α-cristobalite SiO₂(101) with 4.9 single Si-OH groups per nm², etch step (*CH2)2(*O)SiF + HF(g) → (*CH2)(*O)SiF2 + *CH3 (HF breaking the Si-C back bond; CH2 in place of two of the site's O neighbours), 1.63 nm² cell by ωB97M-V//r2SCAN+rVV10 with a CCSD(T) cluster correction (remark: r2SCAN+rVV10 missed its lab check on barriers) -> E(TS) − E(adsorbed state) 2.45 eV, ETS − E_separated reactants 1.83 eV, activation energy of the reverse reaction 2.83 eV
low-density amorphous structure of InGaZnO₄ at 5.53 grams per cubic centimetre, In atom (bonded to 5 O; 3.67 Å from the defect) at an O vacancy (charge 0; the missing O was bonded to 2 In and 1 Ga; nearest metals Ga at 1.2 Å, In at 1.8 Å, In at 2.6 Å, Ga at 3.3 Å and Zn at 3.6 Å) by HSE06 on r2SCAN geometries (remark: such values missed their lab check, which had only other elements; a learned potential made the glass) -> C_Q(¹¹⁵In) -285 MHz
4-layer MoS₂ with mixed R- and H-type stacking (AbA BcB CbC BcB), sites lettered from the bottom, anions in capitals by r2SCAN+rVV10 (remark: not checked against measurements) -> contribution of layer 1 from the bottom to the conduction band minimum 100 %, contribution of layer 2 from the bottom to the conduction band minimum 0.00 %, contribution of layer 3 from the bottom to the conduction band minimum 0.00 %, contribution of layer 4 from the bottom to the conduction band minimum 0.00 %
Sn-substituted InGaZnO₄ (R3m, 11.1% of the Ga sublattice, 1.4×10²¹ cm⁻³), crystal with Ga and Zn in separate layers, periodic array of neutral dopants, at the undoped r2SCAN lattice, no spin-orbit coupling by r2SCAN (remark: not checked against measurements) -> M_rms·V_cell for dopant scattering of electrons (q = 0.73 Å⁻¹, states 1.51 eV from Ec) 120 eV Å³